Calculated properties

r²SCAN+D3(BJ) gives a neutral Si vacancy in ZnSiO3 (Pnma) (40-atom cell) (remark: doubtful: the moment doesn't fit the electron count, so bands are partly filled on this k-mesh) a cell spin magnetic moment of 3.725 μB and a largest local magnetic moment (spin contribution) of 0.238 μB. DFT-PBEsol gives a neutral vacancy on the cadmium sublattice (V_Cd) (site 2 of 6) in ordered Cd₀.₇₅Zn₀.₂₅S (No. 6) (calculated in a cell of 32 atoms) (remark: doubtful) a cell spin magnetic moment of 0.319 μB and a largest local magnetic moment (spin contribution) of 0.074 μB. hybrid DFT (HSE06) predicts that a magnesium-for-copper substitution (Mg_Cu) in FrCu₃S₂ (No. 164) (sublattice concentration 1/18) (remark: doubtful) has a cell spin magnetic moment of 1 μB. DFT-PBEsol predicts that a bromine-for-selenium substitution (Br_Se) (site 2 of 3) in Rb₂Sb₂SSe₃ (No. 1) (sublattice concentration 1/12) has a cell spin magnetic moment of 1 μB and a largest local magnetic moment (spin contribution) of 0.271 μB. DFT-PBEsol gives a neutral titanium-on-lanthanum antisite defect (Ti_La) in LaYTiO₅ (No. 1) (calculated in a cell of 32 atoms) a cell spin magnetic moment of 1 μB and a largest local magnetic moment (spin contribution) of 0.227 μB. HSE06+D3(BJ) gives a neutral vacancy on the vanadium sublattice (v_V) in PVS₄ (No. 2) (calculated in a cell of 36 atoms) (remark: doubtful: the cells may be in different spin or electronic states, so their differences needn't come from the stated change) a cell spin magnetic moment of 0.999 μB and a largest local magnetic moment (spin contribution) of 1.446 μB. DFT-PBEsol predicts that a cesium-for-rubidium substitution (Cs_Rb) (12-fold site) in Rb₃CrH₆ (No. 225) (sublattice concentration 1/12) has a cell spin magnetic moment of 12 μB and a largest local magnetic moment (spin contribution) of 2.235 μB. DFT-PBEsol predicts that a neutral chlorine-on-sulfur antisite defect (Cl_S) in Ba₃InS₄Cl (No. 140) (calculated in a cell of 36 atoms) has a cell spin magnetic moment of 1 μB and a largest local magnetic moment (spin contribution) of 0.192 μB. r²SCAN+D3(BJ)-ATM gives Bi substituting for Se in Cs2SeF2Cl4 (I4/mmm) (1 in 4) a cell spin magnetic moment of 1 μB and a largest local magnetic moment (spin contribution) of 0.136 μB. DFT (r2SCAN) predicts that a carbon-for-phosphorus substitution (C_P) in K₂NaInP₂ (No. 15) (sublattice concentration 1/8) has a cell spin magnetic moment of 0.999 μB and a largest local magnetic moment (spin contribution) of 0.372 μB. r²SCAN+rVV10 gives Mg11MnB4N12 (I4/mmm) (middle pair) a cell spin magnetic moment of 10 μB, a largest local magnetic moment (spin contribution) of 3.967 μB and an energy of the pair relative to the two isolated defects of 0.152 eV. DFT (r2SCAN) gives a lead-for-silver substitution (Pb_Ag) in FrAg₂CuSe₂ (No. 12) (sublattice concentration 1/8) a cell spin magnetic moment of 1 μB and a largest local magnetic moment (spin contribution) of 0.273 μB. DFT (LDA) predicts that Ru substituting for Ta in M'-YTaO4 (P2/c) (1 in 4) has a cell spin magnetic moment of 3 μB and a largest local magnetic moment (spin contribution) of 1.800 μB. DFT (r2SCAN) predicts that a cobalt-for-osmium substitution (Co_Os) (site 1 of 2) in OsSi₂ (No. 64) (sublattice concentration 1/16) has a cell spin magnetic moment of 1 μB and a largest local magnetic moment (spin contribution) of 0.617 μB. DFT (r2SCAN) gives H substituting for O (next to 1 Sn and 2 Ti) in Sn2TiO4 (P42/mbc) (1 in 16) a cell spin magnetic moment of 1 μB and a largest local magnetic moment (spin contribution) of 0.367 μB. optB88-vdW gives a barium-for-potassium substitution (Ba_K) (7-fold site) in K₂HSBr (No. 11) (sublattice concentration 1/12) (remark: doubtful: the moment doesn't fit the electron count, so bands are partly filled on this k-mesh) a cell spin magnetic moment of 0.888 μB and a largest local magnetic moment (spin contribution) of 0.039 μB.